Computed values

At the TASK level, H_i near the a-HfO2/a-In2O3 interface (host a-In2O3, depth from interface 1: 0.9 Å, bonded neighbors: 1 O at q = +1, 1 In at q = -1) (remark: one site in one model; one charge is only metastable; its depth differs with its charge; the same calculation in HSE06 missed its lab check) shows a transition level above valence band of amorphous In2O3 (+1/-1) of 2.87 eV.